cubic CaNd3Te4 (100) (No. 221)
functional: DFT-r2SCAN
E_surf: 0.43 J m-2

modderite (CoAs), (011) surface
functional: DFT-r2SCAN
WF: 4.97 eV

Hf4BeB7 (P-6m2)
functional: DFT-r2SCAN
ΔE_f: -0.98 eV atom⁻¹

Tc4Os4CN (P3m1)
functional: DFT-r2SCAN
theoretical density: 15.89 g/cc
cohesive energy of the solid: 7.08 eV atom⁻¹
DOS at E_F: 0.48 per eV per atom

orthorhombic ZnSb2 (No. 33), temperature: 600, bands: hse06, carriers: electrons, doping: 19
functional: perturbation theory (r²SCAN)
optical dielectric constant (AMSET input): 12.8

cubic TmMgS2 (No. 227)
functional: DFT-r2SCAN
remark: 4f moments left out
magnetic moment: 0.00 μB per atom

GaHfTe (P4/nmm)
functional: r²SCAN+D4
theoretical density: 9.80 g/cc
E_compound − E_competing phases: 107 meV/atom
DOS at E_F: 0.42 per eV per atom

tellurobismuthite (Bi2Te3), temperature: 300, bands: hse06, carriers: electrons, doping: 19
functional: strained cells' stresses (r²SCAN+rVV10)
P-wave modulus (AMSET input): 54 GPa

K4BeSb2 (R-3m)
functional: r²SCAN+rVV10
ΔE_f: -0.48 eV atom⁻¹

TcAlGe (P4/nmm), temperature: 300
functional: DFT-r2SCAN
lattice contribution to the c-axis thermal conductivity at 300 K from Boltzmann transport theory at the r2SCAN level: 12.57 W/(m·K)
lattice thermal conductivity enhancement on isotopic purification at 300 K (r2SCAN): 6.9 %

monoclinic LiAsSe2 (No. 9)
functional: r²SCAN+rVV10
theoretical density: 4.54 g/cc
E_compound − E_competing phases: -22 meV/atom
cohesive energy of the solid: 3.16 eV atom⁻¹

monoclinic ordered Na1.5Li0.5BeF4 (No. 15)
functional: DFT-PBEsol
electronic part of the relative permittivity (ε_el): 1.90
lowest optical phonon frequency ω_opt(Γ): 51 cm-1
highest Γ-point phonon frequency including LO–TO splitting: 942 cm-1